DFT results

Crystal & Space group & Case & Method & Result \\
\hline
trigonal ordered HgSi0.5Ge0.5N2 & P3m1, no. 156 & 1:1 superlattice & DFT (PBEsol) & ρ_calc 8.925 g/cm3; nearest-neighbor distance averaged over all atoms 1.897 Å; lattice parameter along the a axis 3.181 Å; c-axis lattice parameter 11.85 Å; average distance between each Si atom and its closest neighbour 1.637 Å \\
trigonal ordered LuAuSn0.5Ge0.5 & P3m1, no. 156 & 2:2 superlattice & DFT (LDA) & ρ_calc 12.81 g/cm3; nearest-neighbor distance averaged over all atoms 2.739 Å; lattice parameter along the a axis 4.456 Å; c-axis lattice parameter 14.10 Å; mean interatomic distance between germanium and its 10 nearest neighbouring atoms 2.925 Å; mean interatomic distance between tin and its 10 nearest neighbouring atoms 2.989 Å \\